DFT results

LaPt₂Zn₂ (#139) by HISS => DOS near EF (about ±0.2 eV) 0.356 states/eV per atom